Simulation summary

HfAg4Au4 [Cm] by MACE-MPA-0 (machine-learned potential) -> ΔH_f -0.14 eV atom⁻¹
tetragonal MgPd₄In₃ [I4/mmm, no. 139] by optB86b-vdW -> mean density of states in a window of roughly ±0.4 eV centred on E_F 0.352 states/eV per atom
orthorhombic Pb₃ZnSSe₃ [Amm2, no. 38] by PBEsol -> volume per atom 26.8 Å³ per atom
CuNi3V4O14 [P1] by r²SCAN -> isotropic aggregate V_S 2.970 km/s, θ_D from elastic constants 421.4 K
tetragonal MgZr₃Ti₂ [P4/mmm, no. 123] by EAM (force field) -> elastic stiffness coefficient c44 54.27 GPa, isotropic Poisson ratio (VRH) 0.353, polycrystalline P-wave velocity 5.314 km/s, isotropic aggregate V_S 2.536 km/s, θ_D from elastic constants 308.5 K
monoclinic Ga₅Al₃P₂As₆ [Pm, no. 6], neutral As_P center (next to 1 Al and 3 Ga), 32-atom host supercell by LDA -> computed largest gap near E_F 0.914 eV, computed HOMO-LUMO energy gap ΔE_HL 0.914 eV
HfZr5In6 [Immm], (001) surface, 6.6 Å film by r²SCAN -> computed band gap 0.00 eV
tetragonal MgAl₂GeN₄(100) surface [I4̄2m, no. 121], d_slab = 6.8 Å by r²SCAN -> ionization potential 6.00 eV
cubic Nb₃Sb [Pm3̄n, no. 223], neutral V_Sb center, 32-atom host supercell by r²SCAN -> average outward displacement of the defect's nearest neighbors -0.018 Å, maximum displacement of a host atom from its unrelaxed position 0.021 Å
GaAl2P3 [Cmc21], (010) surface, 10.0 Å film by SCAN -> ionization potential 5.77 eV
triclinic Ni₈SnAs₂(100) surface [P1̄, no. 2], d_slab = 4.1 Å by PBEsol -> surface energy per unit area 1.61 J/m²
trigonal GaAl₂BP₄(112̄0) surface [P3m1, no. 156], d_slab = 3.7 Å by HSE03 -> computed band gap 1.86 eV
monoclinic ScIn₂AlN₄ [P2/m, no. 10], Ge_Al center, site fraction 1/4 by SevenNet-0 (machine-learned potential) -> substitutional energy 3.27 eV
cubic Ba₂IrO₆ [Fm3̄m, no. 225], neutral Baᵢ center, 72-atom host supercell, chemical potentials taken from the elemental phases by r2SCAN+SOC (remark: doubtful: it includes the strain energy of another functional's geometry) -> E_f -5.12 eV
LaHfSbO6 [P312] by PBEsol -> elastic stiffness coefficient c33 149.8 GPa, elastic stiffness coefficient c44 57.86 GPa, isotropic Poisson ratio (VRH) 0.323, polycrystalline P-wave velocity 5.525 km/s, isotropic aggregate V_S 2.826 km/s, θ_D from elastic constants 388.8 K
cubic Ca₂AuAg [Fm3̄m, no. 225] by rMS-RPBEl -> mean density of states in a window of roughly ±0.4 eV centred on E_F 0.601 states/eV per atom